DFT results

Crystal, Space group, Case, Functional, Remark, Mean electron mass [electron masses]
Cu3AgOS, #160, -, DFT (r2SCAN), -, 0.67
Sn3Ge3Si6N16, #1, under biaxial strain of -0.75% in the (010) plane, DFT (r2SCAN), -, 0.35
HgCd3S2Se2, #25, under biaxial strain of -0.75% in the (100) plane, PBE+D3(BJ), -, 0.05
ZnCdS2, #8, +0.5% strain applied along the [001] axis, DFT-PBEsol, -, 0.14
Sr2GaSbO6, Fm-3m, "+2% biaxial strain in the (110) plane, other dimensions held", rSCAN, -, 0.20
zirconium(IV) sulfide (ZrS2), #164, under biaxial strain of -1.5% in the (0001) plane, DFT-PBEsol, -, 0.47
rhombohedral BiFeO3, R3c, -, TPSS, doubtful, 5.55
AlInCu2O4, #12, +1% strain applied along the [100] axis, DFT-PBEsol, -, 0.52
3R-AgInO2, -, cell parameters taken from LuAgO2, DFT-PBEsol, doubtful: the gap is so narrow that the bands may be inverted, 0.30
Zn2Ge2N3Cl3, R3, -, DFT (r2SCAN), -, 0.25
Si2C3, #119, -2.4% strain applied along the [001] axis, DFT (r2SCAN), -, 0.33
ZnCd3Se4, #4, +1.5% strain applied along the [001] axis, DFT-PBEsol, -, 0.06
GeSi5N8, #6, under biaxial strain of -3% in the (010) plane, MS2, -, 0.49
ZrSi3O8, #5, -, DFT-PBEsol, -, 0.68
AlB3N4, #44, at p = 4.5 GPa, DFT (LDA), doubtful, 1.68
Ga2PAs, #156, -, DFT-PBEsol, -, 0.15
NaLiB2O4, I-4, "-3.6% uniaxial strain along [110], other dimensions held", DFT-PBE, -, 0.66
ZnSn2GeO4, Cm, -, DFT-PBEsol, -, 0.51
A-type yttria, -, under biaxial strain of -0.5% in the (0001) plane, DFT-PBE, -, 0.79
layered lithium niobite, -, at p = 3 GPa, DFT (LDA), -, 1.59
Ga2YN3, #164, -, DFT-PBEsol, -, 0.28
AlYN2, #156, -, DFT (LDA), -, 0.25
TiSnBa2O6, #225, -3% strain applied along the [110] axis, DFT-PBEsol, doubtful, 0.54
defect chalcopyrite mercury gallium selenide, -, "biaxially strained by -3% in the (110) plane, cell otherwise fixed", DFT-PBEsol, -, 0.10
MnMgCaO4, #42, -, DFT-PBEsol, doubtful, 0.40
GeSi2N4, P21/m, +1.6% biaxial strain in the (001) plane, DFT-PBE, -, 0.41
Ca4P2O, #139, "biaxially strained by +2.25% in the (110) plane, cell otherwise fixed", DFT (LDA), -, 0.28
ZrHf3O8, #111, under biaxial strain of -0.75% in the (001) plane, DFT-PBE, -, 0.94
KNaBi2Hf4O12, Pmm2, -0.5% biaxial strain in the (100) plane, DFT-PBEsol, -, 0.51
SrCaTi2O6, P4mm, on the lattice of SrPbTi2O6, PBE+U, doubtful, 0.71
Si3GeO8, #47, -, DFT-PBEsol, -, 0.42
lead metaniobate (PbNb2O6), #146, "biaxially strained by +1.5% in the (0001) plane, cell otherwise fixed", DFT-PBE, -, 4.02